Calculated properties

GGA-PBEsol run on Br1 Cl1 Na6 O2 (Cmmm) finished: density = 2.573 g/cm³, mean distance to the nearest neighbour = 2.437 Å, lattice constant a = 9.027 Å, lattice constant b = 9.035 Å, lattice constant c = 4.516 Å, mean distance from the Na site to its 2 nearest neighbours = 2.258 Å